crystal; space group; case; method; remark; result
NiZrSi; P4/nmm; -; r2SCAN+rVV10; -; DOS within ~0.2 eV of E_F 0.548 states/eV per atom
LaCa; -; thin (110)-oriented layer, about 10 Å thick ({100} on the underlying cubic axes); r2SCAN; -; DOS within ~0.2 eV of E_F 1.404 states/eV per atom
Ga3La3Ge(010) surface; Imm2; 8.8 Å film; PBEsol; -; DOS within ~0.2 eV of E_F 0.864 states/eV per atom
Sc2AgGa2; C2/m; -; HSE06; -; DOS within ~0.2 eV of E_F 0.386 states/eV per atom
IrHf2Si2; P4/mbm; -; rev-vdW-DF2; -; DOS within ~0.2 eV of E_F 0.408 states/eV per atom
Cu5YLa4(110) surface; P4/mmm; 5.0 Å film; PBEsol; -; DOS within ~0.2 eV of E_F 1.385 states/eV per atom
BiHgAs; P3m1; -; MS-B86bl; -; "DOS within ~0.2 eV of E_F 0.252 states/eV per atom; average Fermi velocity 7.107 10⁵ m/s"
Sn2CdAs2; R-3m; -; optB88-vdW; -; DOS within ~0.2 eV of E_F 0.280 states/eV per atom
RuNbTa2(110) surface; Fm-3m; 9.0 Å film; PBEsol; -; DOS within ~0.2 eV of E_F 0.981 states/eV per atom
LaRhIn2; Cmcm; (001) surface, 4.0 Å film; PBEsol; doubtful; DOS within ~0.2 eV of E_F 1.524 states/eV per atom
CoTi2; I4/mcm; -; HSE06; -; DOS within ~0.2 eV of E_F 0.764 states/eV per atom
Cr2B(100) surface; I4/mcm; 10.2 Å film; r2SCAN; doubtful; "DOS within ~0.2 eV of E_F 0.669 states/eV per atom; spin polarization near the Fermi level 2.46 %; largest atomic spin magnetic moment 3.158 Bohr magnetons"
Ti4SiBi2(101) surface; I4/mcm; 8.9 Å film; optB88-vdW; -; DOS within ~0.2 eV of E_F 1.221 states/eV per atom
CuAgSb(100) surface; I4/mmm; 8.3 Å film; BEEF-vdW; -; DOS within ~0.2 eV of E_F 0.407 states/eV per atom
Cu2FeSnS4; I-42m; (100) surface, 8.1 Å film; PBEsol+SOC; not the ground state; "DOS within ~0.2 eV of E_F 0.585 states/eV per atom; largest atomic spin magnetic moment 2.993 Bohr magnetons; magnitude of the largest atomic orbital magnetic moment 0.084 Bohr magnetons"
VSi2O6(001) surface; C2/c; 10.0 Å film; r2SCAN+rVV10; -; "DOS within ~0.2 eV of E_F 0.201 states/eV per atom; spin polarization near the Fermi level 100 %; largest atomic spin magnetic moment 1.311 Bohr magnetons"